Calculated properties

Within DFT-r2SCAN, a Zn atom (neighbours O at 1.90, 1.98, 1.99 and 2.20 Å; nearest metal Zn at 3.06 Å; 2.6 Å from the defect) at interstitial H (charge +1; as a hydroxyl; nearest metals Zn at 2.6 Å, In at 2.6 Å, In at 2.7 Å, Zn at 2.9 Å and Zn at 3.1 Å) in amorphous InGaZnO4 of low density (5.24 g/cm³) (remark: such values missed their lab check; a learned potential made the glass) is found to have a QCC C_Q for Zn-67 of 28.5 MHz and a quadrupole asymmetry parameter η of 0.06.